Computed values

tetragonal NdTeO$_3$Br in P4/nmm; r²SCAN+rVV10; bulk modulus: 42 GPa
Sc2Rh5SiB2 in P4/mbm, electrons; HSE06 + spin-orbit coupling; Seebeck coefficient at 300 K (doping 1e+18 per cm³): -9 μV/K; Seebeck coefficient at 300 K (doping 1e+19 per cm³): -9 μV/K; Seebeck coefficient at 300 K (doping 1e+20 per cm³): -9 μV/K; Seebeck coefficient at 300 K (doping 1e+21 per cm³): -5 μV/K